MgPt2In2 (space group Pmmn); r2SCAN meta-GGA; plasma energy: 6.39 eV; root-mean-square Fermi velocity: 8.79 ×10⁵ m/s; ρ_0 × λ: 11.0 ×10⁻¹⁶ Ω m²; ω_p,min: 5.57 eV; max. plasma freq.: 7.03 eV; ρλ product along the best axis: 9.21 ×10⁻¹⁶ Ω m²
Al2CuLa8 (space group C2/m, #12); r2SCAN meta-GGA; plasma energy: 2.12 eV; root-mean-square Fermi velocity: 2.51 ×10⁵ m/s; ρ_0 × λ: 29.7 ×10⁻¹⁶ Ω m²; ω_p,min: 1.91 eV; max. plasma freq.: 2.37 eV; ρλ product along the best axis: 25.4 ×10⁻¹⁶ Ω m²
GaCuSr2 (space group P2_1/m, #11); r2SCAN meta-GGA; plasma energy: 2.25 eV; root-mean-square Fermi velocity: 3.40 ×10⁵ m/s; ρ_0 × λ: 38.8 ×10⁻¹⁶ Ω m²; ω_p,min: 1.19 eV; max. plasma freq.: 3.38 eV; ρλ product along the best axis: 19.4 ×10⁻¹⁶ Ω m²
K5Pu3O12 (space group P-62m); r2SCAN+U; plasma energy: 1.45 eV; root-mean-square Fermi velocity: 5.48 ×10⁵ m/s; ρ_0 × λ: 127 ×10⁻¹⁶ Ω m²; ω_p,min: 0.01 eV; max. plasma freq.: 2.52 eV; ρλ product along the best axis: 42.4 ×10⁻¹⁶ Ω m²
Ni7Sr2P4 (space group Pmn2_1, #31); r2SCAN meta-GGA; plasma energy: 1.90 eV; root-mean-square Fermi velocity: 1.85 ×10⁵ m/s; ρ_0 × λ: 27.5 ×10⁻¹⁶ Ω m²; ω_p,min: 1.35 eV; max. plasma freq.: 2.58 eV; ρλ product along the best axis: 16.6 ×10⁻¹⁶ Ω m²
double perovskite ReLuBa2O6; r2SCAN meta-GGA; plasma energy: 1.67 eV; root-mean-square Fermi velocity: 1.91 ×10⁵ m/s; ρ_0 × λ: 34.7 ×10⁻¹⁶ Ω m²
GdURu2 (space group P4/mmm); r2SCAN meta-GGA; plasma energy: 3.46 eV; root-mean-square Fermi velocity: 3.89 ×10⁵ m/s; ρ_0 × λ: 18.3 ×10⁻¹⁶ Ω m²; ω_p,min: 2.80 eV; max. plasma freq.: 3.75 eV; ρλ product along the best axis: 16.2 ×10⁻¹⁶ Ω m²
Ga3MgBa2 (space group Imm2, #44); r2SCAN meta-GGA; plasma energy: 2.22 eV; root-mean-square Fermi velocity: 3.97 ×10⁵ m/s; ρ_0 × λ: 42.5 ×10⁻¹⁶ Ω m²; ω_p,min: 1.41 eV; max. plasma freq.: 3.08 eV; ρλ product along the best axis: 23.3 ×10⁻¹⁶ Ω m²
Pt3Ag3Te8 (space group R-3m, #166); r2SCAN+rVV10; plasma energy: 2.68 eV; root-mean-square Fermi velocity: 3.60 ×10⁵ m/s; ρ_0 × λ: 28.3 ×10⁻¹⁶ Ω m²; ω_p,min: 2.58 eV; max. plasma freq.: 2.73 eV; ρλ product along the best axis: 27.6 ×10⁻¹⁶ Ω m²
CuPd8Ca3 (space group R3m, #160); r2SCAN meta-GGA; plasma energy: 3.44 eV; root-mean-square Fermi velocity: 3.86 ×10⁵ m/s; ρ_0 × λ: 17.2 ×10⁻¹⁶ Ω m²; ω_p,min: 3.09 eV; max. plasma freq.: 3.60 eV; ρλ product along the best axis: 16.1 ×10⁻¹⁶ Ω m²
Ru3HfB (space group Pm-3m, #221); r2SCAN meta-GGA; plasma energy: 4.48 eV; root-mean-square Fermi velocity: 5.12 ×10⁵ m/s; ρ_0 × λ: 13.3 ×10⁻¹⁶ Ω m²
Mo5V2Ti (space group I4/mmm, #139); r2SCAN meta-GGA; plasma energy: 7.49 eV; root-mean-square Fermi velocity: 6.93 ×10⁵ m/s; ρ_0 × λ: 6.49 ×10⁻¹⁶ Ω m²; ω_p,min: 7.47 eV; max. plasma freq.: 7.52 eV; ρλ product along the best axis: 6.42 ×10⁻¹⁶ Ω m²
Ti3Ni2IrGa3 (space group P-62m); r2SCAN meta-GGA; plasma energy: 2.33 eV; root-mean-square Fermi velocity: 2.79 ×10⁵ m/s; ρ_0 × λ: 26.8 ×10⁻¹⁶ Ω m²; ω_p,min: 1.31 eV; max. plasma freq.: 3.60 eV; ρλ product along the best axis: 11.4 ×10⁻¹⁶ Ω m²
Nb3Ti3Sb2 (space group R32, #155); r2SCAN meta-GGA; plasma energy: 3.22 eV; root-mean-square Fermi velocity: 2.51 ×10⁵ m/s; ρ_0 × λ: 12.7 ×10⁻¹⁶ Ω m²; ω_p,min: 3.16 eV; max. plasma freq.: 3.34 eV; ρλ product along the best axis: 11.5 ×10⁻¹⁶ Ω m²
InY2SrO (space group P4/mmm, #123); r2SCAN meta-GGA; plasma energy: 2.96 eV; root-mean-square Fermi velocity: 4.33 ×10⁵ m/s; ρ_0 × λ: 24.6 ×10⁻¹⁶ Ω m²; ω_p,min: 2.44 eV; max. plasma freq.: 3.19 eV; ρλ product along the best axis: 21.1 ×10⁻¹⁶ Ω m²
RuSc3Ge3 (space group C2/m, #12); r2SCAN meta-GGA; plasma energy: 2.42 eV; root-mean-square Fermi velocity: 3.24 ×10⁵ m/s; ρ_0 × λ: 28.1 ×10⁻¹⁶ Ω m²; ω_p,min: 2.11 eV; max. plasma freq.: 2.77 eV; ρλ product along the best axis: 22.3 ×10⁻¹⁶ Ω m²
Bi6YLa5 (space group C2/m, #12); r2SCAN+rVV10; plasma energy: 1.22 eV; root-mean-square Fermi velocity: 4.75 ×10⁵ m/s; ρ_0 × λ: 161 ×10⁻¹⁶ Ω m²; ω_p,min: 1.21 eV; max. plasma freq.: 1.22 eV; ρλ product along the best axis: 160 ×10⁻¹⁶ Ω m²
AlCu5 (space group C2/m, #12); r2SCAN meta-GGA; plasma energy: 8.59 eV; root-mean-square Fermi velocity: 10.9 ×10⁵ m/s; ρ_0 × λ: 7.42 ×10⁻¹⁶ Ω m²; ω_p,min: 8.30 eV; max. plasma freq.: 8.82 eV; ρλ product along the best axis: 7.01 ×10⁻¹⁶ Ω m²
Fe2IrPd (space group P4/mmm); r2SCAN meta-GGA; plasma energy: 4.06 eV; root-mean-square Fermi velocity: 3.58 ×10⁵ m/s; ρ_0 × λ: 11.8 ×10⁻¹⁶ Ω m²; ω_p,min: 3.22 eV; max. plasma freq.: 5.36 eV; ρλ product along the best axis: 6.37 ×10⁻¹⁶ Ω m²
Zr5Si3 (space group I4/mcm, #140); r2SCAN meta-GGA; plasma energy: 2.30 eV; root-mean-square Fermi velocity: 2.23 ×10⁵ m/s; ρ_0 × λ: 22.5 ×10⁻¹⁶ Ω m²; ω_p,min: 2.06 eV; max. plasma freq.: 2.40 eV; ρλ product along the best axis: 21.4 ×10⁻¹⁶ Ω m²
Bi2Ni2Ba (space group I4/mmm, #139); r2SCAN meta-GGA; plasma energy: 3.69 eV; root-mean-square Fermi velocity: 4.87 ×10⁵ m/s; ρ_0 × λ: 18.0 ×10⁻¹⁶ Ω m²; ω_p,min: 2.98 eV; max. plasma freq.: 3.99 eV; ρλ product along the best axis: 15.7 ×10⁻¹⁶ Ω m²
ZnCo3La2Ge4 (space group P-4m2, #115); r2SCAN meta-GGA; plasma energy: 2.69 eV; root-mean-square Fermi velocity: 2.83 ×10⁵ m/s; ρ_0 × λ: 20.9 ×10⁻¹⁶ Ω m²; ω_p,min: 1.76 eV; max. plasma freq.: 3.05 eV; ρλ product along the best axis: 16.9 ×10⁻¹⁶ Ω m²
SnRuPr (space group Pnma, #62); r2SCAN meta-GGA; plasma energy: 2.53 eV; root-mean-square Fermi velocity: 3.17 ×10⁵ m/s; ρ_0 × λ: 25.7 ×10⁻¹⁶ Ω m²; ω_p,min: 1.87 eV; max. plasma freq.: 3.14 eV; ρλ product along the best axis: 17.5 ×10⁻¹⁶ Ω m²
ScMgAl2 (space group P4/mmm); r2SCAN meta-GGA; plasma energy: 5.06 eV; root-mean-square Fermi velocity: 7.82 ×10⁵ m/s; ρ_0 × λ: 15.9 ×10⁻¹⁶ Ω m²; ω_p,min: 5.01 eV; max. plasma freq.: 5.16 eV; ρλ product along the best axis: 14.8 ×10⁻¹⁶ Ω m²
In4Cu3Sr8N5 (space group Immm, #71); r2SCAN meta-GGA; plasma energy: 2.34 eV; root-mean-square Fermi velocity: 5.12 ×10⁵ m/s; ρ_0 × λ: 62.0 ×10⁻¹⁶ Ω m²; ω_p,min: 0.49 eV; max. plasma freq.: 3.98 eV; ρλ product along the best axis: 23.3 ×10⁻¹⁶ Ω m²
Fr5Pt3N3 (space group P-62m); r2SCAN+rVV10; plasma energy: 3.61 eV; root-mean-square Fermi velocity: 7.31 ×10⁵ m/s; ρ_0 × λ: 28.5 ×10⁻¹⁶ Ω m²; ω_p,min: 0.25 eV; max. plasma freq.: 6.24 eV; ρλ product along the best axis: 9.58 ×10⁻¹⁶ Ω m²
Cu3LaO4 (space group Pm-3n, #223); r2SCAN+U; plasma energy: 1.99 eV; root-mean-square Fermi velocity: 2.75 ×10⁵ m/s; ρ_0 × λ: 36.8 ×10⁻¹⁶ Ω m²; spin polarization of the current: -100 %
Pt2Ti3Si3 (space group Cmcm, #63); r2SCAN meta-GGA; plasma energy: 2.78 eV; root-mean-square Fermi velocity: 2.87 ×10⁵ m/s; ρ_0 × λ: 19.5 ×10⁻¹⁶ Ω m²; ω_p,min: 2.54 eV; max. plasma freq.: 3.20 eV; ρλ product along the best axis: 15.8 ×10⁻¹⁶ Ω m²
Ga2Ag2Ba (space group P4/nmm, #129); r2SCAN meta-GGA; plasma energy: 4.32 eV; root-mean-square Fermi velocity: 5.17 ×10⁵ m/s; ρ_0 × λ: 15.4 ×10⁻¹⁶ Ω m²; ω_p,min: 3.45 eV; max. plasma freq.: 4.69 eV; ρλ product along the best axis: 12.5 ×10⁻¹⁶ Ω m²
IrHf (space group P2_1/m, #11); r2SCAN meta-GGA; plasma energy: 4.89 eV; root-mean-square Fermi velocity: 6.22 ×10⁵ m/s; ρ_0 × λ: 13.1 ×10⁻¹⁶ Ω m²; ω_p,min: 3.83 eV; max. plasma freq.: 5.94 eV; ρλ product along the best axis: 9.03 ×10⁻¹⁶ Ω m²
Ag2Au2Ga (space group Cmcm); r2SCAN meta-GGA; plasma energy: 6.89 eV; root-mean-square Fermi velocity: 10.1 ×10⁵ m/s; ρ_0 × λ: 11.1 ×10⁻¹⁶ Ω m²; ω_p,min: 6.39 eV; max. plasma freq.: 7.42 eV; ρλ product along the best axis: 9.91 ×10⁻¹⁶ Ω m²
CoMnScP2 (space group I-4m2, #119); r2SCAN meta-GGA; plasma energy: 3.80 eV; root-mean-square Fermi velocity: 3.74 ×10⁵ m/s; ρ_0 × λ: 14.6 ×10⁻¹⁶ Ω m²; ω_p,min: 3.33 eV; max. plasma freq.: 4.60 eV; ρλ product along the best axis: 11.1 ×10⁻¹⁶ Ω m²